* hydroxylated (101) face of α-cristobalite SiO₂ with 4.9 OH nm⁻² present as single silanols, band of the Si-H stretch of SiH bonded to two N and O (one mode per cell) at the reacting site after the step O-SiMe3* + SiH(NMe2)3 → O-SiH(NMe2)2* + SiMe3(NMe2) (earlier: SiMe3(NMe2) binds at O-H and loses NMe2 as HNMe2), 1.6 nm² cell: r2SCAN+rVV10 (remark: not checked against measurements; the product may have lower forms) infrared intensity (per cell, field normal to the surface) 0.3 km/mol